Calculated properties

1. aqueous In(OH)₂(H₂O)-NHIn(OH)₂(H₂O) + HF₂⁻ reaction (In–N cleavage, InN cluster model), 3 additional explicit water molecules, 1 M etchant, pathway in which the metal first binds the incoming group: r²SCAN-D4/SMD//B3LYP-D4 (remark: this method missed its lab check; the change with temperature is unreliable; the metal has fewer neighbors than in many solids, so may react far more easily than its film; the metal may hold too few waters; ωB97M-V's barriers on metals are below measured ones; forms with a further bridge, which can be much lower, were left out) log10 of the Eyring rate per bond in s⁻¹ (80 °C, 1 mol/L of etchant) 4.5
2. aqueous cleavage of the Si-O bond of Si(OSi(OH)3)(OH)2-OSi(OH)3 (a cluster model of SiO2) by water (helped by H3PO4), 3 additional explicit water molecules, 1 M etchant, associative mechanism: LC-ωPBE-D3(BJ)/SMD//B3LYP-D4 (remark: this method missed its lab check; the change with temperature is unreliable) log10 of the Eyring rate per bond in s⁻¹ (80 °C, 1 mol/L of etchant) -0.1, log10 of the Eyring rate per bond in s⁻¹ (160 °C, 1 mol/L of etchant) -0.2
3. reaction of HF with Si(OH)₂-O in the Si(OH)₂O(SiH₂O)₃ ring (cluster model of SiO₂) in aqueous solution, breaking the Si-O bond, 3 additional explicit water molecules, 1 M etchant, associative mechanism: LC-ωPBE-D3(BJ)/SMD//B3LYP-D4 (remark: this method missed its lab check; the change with temperature is unreliable) log10 of the Eyring rate per bond in s⁻¹ (80 °C, 1 mol/L of etchant) 2.4
4. Si–N bond-breaking reaction between NH₃ and Si(NHSiH₃)₃-NH₂ (silicon nitride in the cluster approximation) under aqueous conditions, 3 additional explicit water molecules, 1 M etchant, associative mechanism: r²SCAN-D4/SMD//B3LYP-D4 (remark: this method missed its lab check; the change with temperature is unreliable; ωB97M-V's Si-N barriers are far below those from measured etch rates) log10 of the Eyring rate per bond in s⁻¹ (80 °C, 1 mol/L of etchant) 1.3
5. aqueous Si-N acid hydrolysis of Si(OH)₃-NHSiH₃ (SiN cluster model) with H₃O⁺, 6 additional explicit water molecules, 1 M etchant, associative mechanism: r²SCAN-D4/SMD//B3LYP-D4 (remark: this method missed its lab check; the change with temperature is unreliable; ωB97M-V's Si-N barriers are far below those from measured etch rates) log10 of the Eyring rate per bond in s⁻¹ (80 °C, 1 mol/L of etchant) 6.0, log10 of the Eyring rate per bond in s⁻¹ (160 °C, 1 mol/L of etchant) 5.3
6. aqueous-phase Ge–Si bond scission by HF + H₃O⁺ in the SiGe model cluster Ge(SiH₃)₃-SiH₃, explicit solvation by 3 extra waters, 1 molar etchant in preassociated form, direct channel, not via an adduct: LC-ωPBE-D3(BJ)/SMD//B3LYP-D4 (remark: this method missed its lab check; the change with temperature is unreliable; a lower path may exist; ωB97M-V's barriers for Ge and SiGe are far above those from measured etch rates) log10 of the Eyring rate per bond in s⁻¹ (80 °C, 1 mol/L of preassociated etchant) -18.8
7. aqueous GeH₂(OH)-SiH₃ + NH₂O⁻ reaction (Ge–Si cleavage, SiGe cluster model), 3 additional explicit water molecules, 1 M etchant, associative mechanism: LC-ωPBE-D3(BJ)/SMD//B3LYP-D4 (remark: this method missed its lab check; the change with temperature is unreliable; ωB97M-V's barriers for Ge and SiGe are far above those from measured etch rates) log10 of the Eyring rate per bond in s⁻¹ (80 °C, 1 mol/L of etchant) -2.9
8. aqueous-phase Si–O bond-breaking reaction between H₃PO₄ and SiF₃-OH, 3 additional explicit water molecules, 1 M etchant, associative mechanism: LC-ωPBE-D3(BJ)/SMD//B3LYP-D4 (remark: this method missed its lab check; the change with temperature is unreliable; rough, as its top isn't a saddle) log10 of the Eyring rate per bond in s⁻¹ (80 °C, 1 mol/L of etchant) 4.5, log10 of the Eyring rate per bond in s⁻¹ (160 °C, 1 mol/L of etchant) 4.3